Calculated properties

At the DFT-PBEsol level, the (001) face of intermetallic TaWAu [P4/nmm, tetragonal] shows a WF of 5.11 eV.
At the DFT-r2SCAN level, the (001) surface of Hf3Si4Se [I-4m2] shows a WF of 4.88 eV.